Calculated properties

W in Im-3m, randomly distributed substitutional P on W sites, 3.0 defects per 100 lattice sites by r2SCAN on PBEsol geometries → approximate W share of the projected DOS at the Fermi level 99 %, approximate P share of the projected DOS at the Fermi level 1 %
Ta45Si30N25 (amorphous), melt-quench model by r2SCAN on PBEsol geometries (remark: a learned potential made the glass) → approximate Ta contribution to the projected density of states at the Fermi level 85 %, approximate Si contribution to the projected density of states at the Fermi level 8 %, approximate N contribution to the projected density of states at the Fermi level 7 %
Al3Y (amorphous), melt-quench model by r2SCAN on PBEsol geometries (remark: a learned potential made the glass) → approximate Al contribution to the projected density of states at the Fermi level 31 %, approximate Y contribution to the projected density of states at the Fermi level 69 %
CoSi2 in Fm-3m, randomly placed Si vacancies, 12.1 per 100 lattice sites, or 18% of the Si sites by r2SCAN on PBEsol geometries (remark: the lattice partly rebuilt itself on relaxing; a cell changed shape, which a film might not allow; not fully relaxed) → approximate Co share of the projected DOS at the Fermi level 85 %, approximate Si share of the projected DOS at the Fermi level 15 %
Al3Sc in Pm-3m, H atoms randomly occupying interstitial sites, 12.0 defects/100 lattice sites, MLIP-chosen starting site by r2SCAN on PBEsol geometries (remark: the interstitials may not be on their most stable site) → approximate Sc share of the projected DOS at the Fermi level 64 %, approximate Al share of the projected DOS at the Fermi level 34 %, approximate H share of the projected DOS at the Fermi level 2 %
NiSi2 in Fm-3m, randomly distributed substitutional P on Si sites, 12.1 defects per 100 lattice sites, i.e. 18% of the Si sublattice by r2SCAN on PBEsol geometries → approximate Ni share of the projected DOS at the Fermi level 63 %, approximate Si share of the projected DOS at the Fermi level 27 %, approximate P share of the projected DOS at the Fermi level 10 %
Mo2N in I41/amd, randomly placed H atoms on N sites, 12.0 per 100 lattice sites, or 36% of the N sites by r2SCAN on PBEsol geometries (remark: the perfect host distorts too; even the perfect host changes shape in PBEsol, so it may not keep this structure) → approximate Mo share of the projected DOS at the Fermi level 97 %, approximate N share of the projected DOS at the Fermi level 3 %, approximate H share of the projected DOS at the Fermi level 0.0 %
Ru in P63/mmc, H atoms randomly occupying interstitial sites, 3.1 defects per 100 lattice sites by r2SCAN on PBEsol geometries → approximate Ru share of the projected DOS at the Fermi level 100 %, approximate H share of the projected DOS at the Fermi level 0.0 %
Al2Au in Fm-3m, randomly located aluminum vacancy defects (V_Al), 5.8 defects per 100 lattice sites, i.e. 9% of the Al sublattice by r2SCAN on PBEsol geometries → approximate Al share of the projected DOS at the Fermi level 37 %, approximate Au share of the projected DOS at the Fermi level 63 %
Si2Zr in Cmcm, randomly located zirconium vacancy defects (V_Zr), 5.9 defects per 100 lattice sites, i.e. 18% of the Zr sublattice by r2SCAN on PBEsol geometries → approximate Zr share of the projected DOS at the Fermi level 58 %, approximate Si share of the projected DOS at the Fermi level 42 %
Al3Ru2 in I4/mmm, chemical (antisite) disorder, long-range atomic order 0.90, ordered limit 1, random limit 0 by r2SCAN on PBEsol geometries (remark: run without spin, though such a defect may be magnetic) → approximate Al share of the projected DOS at the Fermi level 7 %, approximate Ru share of the projected DOS at the Fermi level 93 %
MoSi2 in I4/mmm, O atoms randomly occupying interstitial sites, 12.2 defects per 100 lattice sites by r2SCAN on PBEsol geometries (remark: a cell changed shape, which a film might not allow; not fully relaxed) → approximate Mo share of the projected DOS at the Fermi level 83 %, approximate Si share of the projected DOS at the Fermi level 13 %, approximate O share of the projected DOS at the Fermi level 4 %